Q: What does r2SCAN give for Y2Fe3Ge4 (Cmce)?
A: The formation energy is -0.39 eV per atom.

Q: What does r2SCAN+rVV10 give for KLiPbS2 (C2/m)?
A: The formation energy is -1.11 eV per atom.

Q: What does r2SCAN give for GaAuSi (C2/m)?
A: The formation energy is -0.02 eV per atom.

Q: What does r2SCAN+U give for CrAsO$_4$ (Cmcm)?
A: The formation energy is -1.81 eV per atom.
In the lab, CrAsO4 (phase not stated) shows a formation enthalpy of -1062.1 kJ/mol (298.15 K).

Task: estimate the r2SCAN result for PdNa$_2$Se$_2$ (Immm).
Answer: formation energy -0.94 eV per atom

Q: What does r2SCAN give for ZnAg$_4$Ba$_5$ (P4/mmm)?
A: The formation energy is -0.21 eV per atom.

Q: What does r2SCAN+rVV10 give for PdRb$_2$Cl$_4$ (P4/mmm)?
A: The formation energy is -1.67 eV per atom.

Q: What does r2SCAN give for ScAl2B6 (P6/mmm)?
A: The formation energy is -0.34 eV per atom.

Task: estimate the r2SCAN+rVV10 result for C$_2$H$_8$CoMoN$_2$O$_4$ (P2$_1$/c).
Answer: formation energy -0.79 eV per atom

Task: estimate the r2SCAN+rVV10 result for MgKSbTe$_3$ (P2$_1$/m).
Answer: formation energy -0.74 eV per atom

Q: What does r2SCAN give for Ga$_2$InPd (Cmcm)?
A: The formation energy is -0.32 eV per atom.

Q: What does r2SCAN+rVV10 give for La$_7$As$_5$P (Cmcm)?
A: The formation energy is -1.66 eV per atom.

Task: estimate the r2SCAN result for RhCsH$_4$ (C2/c).
Answer: formation energy -0.23 eV per atom

Task: estimate the r2SCAN result for Mn$_4$Ta$_3$Hf (P4/mmm).
Answer: formation energy -0.09 eV per atom

Task: estimate the r2SCAN result for Pd$_9$SrGe$_3$ (C2/m).
Answer: formation energy -0.46 eV per atom

Q: What does r2SCAN give for GaAu$_6$Pd (I4/mmm)?
A: The formation energy is -0.11 eV per atom.

Q: What does r2SCAN give for RbYbF3 (Pm-3m)?
A: The formation energy is -3.56 eV per atom.

Q: What does r2SCAN+rVV10 give for AuPdTe$_4$ (C2/m)?
A: The formation energy is -0.20 eV per atom.

Q: What does r2SCAN+rVV10 give for C$_{12}$H$_{24}$Br$_2$CaN$_6$O$_7$ (C2)?
A: The formation energy is -0.59 eV per atom.

Q: What does r2SCAN+rVV10 give for La$_5$As$_4$Te (Immm)?
A: The formation energy is -1.86 eV per atom.

Q: What does r2SCAN+rVV10 give for RbSn3As3 (Pnma)?
A: The formation energy is -0.33 eV per atom.

Q: What does r2SCAN give for U3Np2PuN6 (C2/m)?
A: The formation energy is -1.55 eV per atom.

Q: What does r2SCAN give for Ga$_4$Pd$_3$Ni (R3)?
A: The formation energy is -0.57 eV per atom.

Task: estimate the r2SCAN result for GaZn$_2$Au$_8$ (C2/m).
Answer: formation energy -0.13 eV per atom